First-principles data

r2SCAN + T-matrix and Boltzmann transport gives a S-for-O substitution in monoclinic gallium sesquioxide (O site of threefold coordination with two octahedrally coordinated Ga neighbors, +2 charge state, S displaced off the site, without free-carrier scattering, defect density 1×10^20 cm^-3, orientation-averaged) (remark: this method missed its lab check on dopants that give free carriers) a lattice thermal conductivity at 300 K (with only the defect's mass change) of 18.5 W/(m K).

r2SCAN + T-matrix and Boltzmann transport gives a Ta-for-Ga substitution in gallium(III) antimonide (1×10^20 uncharged defects per cm³, each with 2 unpaired electrons) (remark: this method missed its lab check; leaves out scattering by the defect's spin or reorientation) a lattice thermal conductivity at 300 K (free paths limited by boundaries to 20 nm) of 3.64 W/(m K), a lattice thermal conductivity at 300 K (free paths limited by boundaries to 100 nm) of 7.21 W/(m K) and a lattice thermal conductivity at 300 K (free paths limited by boundaries to 1000 nm) of 12.8 W/(m K).

PBEsol (partly with r2SCAN force constants) + T-matrix and Boltzmann transport gives a Ti-for-Al substitution in aluminium nitride (1 × 10^20 defects per cm^3, each with charge -1 and 2 unpaired electrons, no scattering by free carriers, mean over crystal directions) (remark: the same calculation in r2SCAN missed its lab check on dopants that give free carriers; the defect's scattering is probably a little low; leaves out scattering by the defect's spin or reorientation) a lattice thermal conductivity at 300 K (free paths limited by boundaries to 20 nm) of 27.2 W/(m K), a lattice thermal conductivity at 300 K (free paths limited by boundaries to 100 nm) of 54.6 W/(m K) and a lattice thermal conductivity at 300 K (free paths limited by boundaries to 1000 nm) of 90.3 W/(m K).

r2SCAN + T-matrix and Boltzmann transport gives a Na-for-In substitution in IGZO in R3m (ordered structure, neutral charge state, defect concentration 1×10²⁰ cm⁻³) (remark: this method missed its lab check; the real, disordered material conducts heat much less well) a lattice thermal conductivity at 300 K (perpendicular to c) of 17.6 W/(m K) and a lattice thermal conductivity at 300 K (along c) of 12.9 W/(m K).

r2SCAN + T-matrix and Boltzmann transport predicts that Sn on C's site in 3C-SiC in F-43m (charge +3, 3 unpaired electrons, no free-carrier scattering) (remark: this method missed its lab check on dopants that give free carriers; the defect's scattering is probably a little low; leaves out scattering by the defect's spin or reorientation; may not be converged in the phonon mesh; rough, as it's largely extrapolated to long waves) has a lattice thermal conductivity at 300 K (1e21 defects/cm³) of 52.4 W/(m K).

r2SCAN + T-matrix and Boltzmann transport gives a P-for-O substitution in monoclinic hafnium(IV) oxide in P21/c (O site with CN = 3, charge q = +1, P off-site after optimization, akin to a close interstitial–vacancy pair, carrier scattering excluded, directional avg.) (remark: this method missed its lab check on dopants that give free carriers; the defect's scattering is probably a little low; the host's anharmonic force constants fit less well than usual) a lattice thermal conductivity at 300 K (1e17 defects/cm³) of 13.0 W/(m K), a lattice thermal conductivity at 300 K (1e18 defects/cm³) of 13.0 W/(m K), a lattice thermal conductivity at 300 K (1e19 defects/cm³) of 12.6 W/(m K), a lattice thermal conductivity at 300 K (1e20 defects/cm³) of 10.1 W/(m K) and a lattice thermal conductivity at 300 K (1e21 defects/cm³) of 5.11 W/(m K).

r2SCAN + T-matrix and Boltzmann transport gives a Co-for-Zn substitution in zinc monoxide (1 × 10^20 defects per cm^3, each with charge +1 and 4 unpaired electrons, no phonon scattering by free carriers) (remark: this method missed its lab check on dopants that give free carriers; the defect's scattering is probably a little low; leaves out scattering by the defect's spin or reorientation; the change in the bonds probably reaches beyond the atoms calculated) a lattice thermal conductivity at 300 K (perpendicular to c) of 42.4 W/(m K) and a lattice thermal conductivity at 300 K (along c) of 46.4 W/(m K).

HSE06 (partly with r2SCAN force constants) + T-matrix and Boltzmann transport predicts that a Fe interstitial defect in sapphire (aluminum(III) oxide) (1 × 10^20 defects per cm^3, each with charge +1 and 3 unpaired electrons, no scattering by free carriers, mean over crystal directions) (remark: the same calculation in r2SCAN missed its lab check on dopants that give free carriers; the defect's scattering is probably a little low; leaves out scattering by the defect's spin or reorientation) has a lattice thermal conductivity at 300 K (with only the defect's force-constant change, as if it had no mass) of 28.0 W/(m K).